Computed values

Al2 S5 Te1 (P1, No. 1); r²SCAN+rVV10; ΔHf -0.74 eV atom⁻¹
Na2 O6 Os1 Sn1 (C2/m, No. 12); r²SCAN (remark: the magnetic order is undecided); maximum magnetic moment on an individual atom 0.21 μ_B; Js 0.05 T; absolute spin polarisation at the Fermi level 58 %
Al2 Ge1 S1 (I-42d, No. 122); AFQMC on cohesion (with the RPA's size correction); E_coh (AFQMC) 4.08 eV atom⁻¹; correlation fraction of the cohesive energy (E_coh^corr/E_coh) 38 %
Ti2Fe3Sb (P-3m1); r²SCAN; maximum magnetic moment on an individual atom 2.50 μ_B; Js 0.58 T; absolute spin polarisation at the Fermi level 24 %; E(lowest non-FM order) − E(FM) 13 meV per magnetic atom
Cr2 Ge3 Pd1 Ti3 (Amm2, No. 38); r²SCAN; cell volume per atom 15.2 Å3/atom
Al1 B1 O4 V1 (Pnma, No. 62); r²SCAN+DMFT at 600 K, paramagnetic; maximum DMFT instantaneous local moment √⟨m_z²⟩ 3.01 μ_B; largest long-lived local moment along one axis in paramagnetic DMFT 2.94 μ_B; paramagnetic DFT+DMFT gap 3.4 eV
calcium carbide (CaC2) (P42/mnm, No. 136); HSE06; computed energy band gap 3.20 eV
Cu5 Fe1 Ga4 O13 Rh2 (P-6m2, No. 187); r²SCAN+U+rVV10 (remark: the magnetic order is undecided); net magnetic moment μ 0.00 Bohr magnetons per atom